Computed values

r2SCAN meta-GGA gives WFe3 (No. 63) a maximum local magnetic moment of 2.80 μB, a saturation magnetisation μ_0M_s of 1.42 T, an abs(P(EF)) of 22 % and an energy by which FM order is favored over the best competing order of 46 meV per magnetic atom.
r2SCAN meta-GGA predicts that ErCrCoSi2 (No. 123) (remark: 4f moments left out) has a maximum local magnetic moment of 2.75 μB, a saturation magnetisation μ_0M_s of 0.00 T, an abs(P(EF)) of 0.00 % and an energy by which FM order is favored over the best competing order of -348 meV per magnetic atom.
r2SCAN+rVV10 gives Mo2Mn3Si (No. 194) a maximum local magnetic moment of 2.39 μB, a saturation magnetisation μ_0M_s of 0.00 T, an abs(P(EF)) of 0.00 % and an energy by which FM order is favored over the best competing order of -45 meV per magnetic atom.
r2SCAN meta-GGA predicts that PdRuMoO6 (Pc) has a maximum local magnetic moment of 0.81 μB, a saturation magnetisation μ_0M_s of 0.02 T and an abs(P(EF)) of 24 %.
r2SCAN meta-GGA gives CaNF (No. 12) a maximum local magnetic moment of 0.33 μB and a saturation magnetisation μ_0M_s of 0.00 T.
r2SCAN meta-GGA predicts that Nb2Fe3Sn (No. 194) has a maximum local magnetic moment of 2.63 μB, a saturation magnetisation μ_0M_s of 0.00 T, an abs(P(EF)) of 0.00 % and an energy by which FM order is favored over the best competing order of -33 meV per magnetic atom.
r2SCAN meta-GGA predicts that Ni2Pd3B (No. 212) (remark: the magnetic order is undecided) has a maximum local magnetic moment of 0.96 μB, a saturation magnetisation μ_0M_s of 0.29 T and an abs(P(EF)) of 46 %.
HSE06 hybrid DFT predicts that K2CoO3 (No. 64) has a maximum local magnetic moment of 2.96 μB, a saturation magnetisation μ_0M_s of 0.00 T and an energy by which FM order is favored over the best competing order of -204 meV per magnetic atom.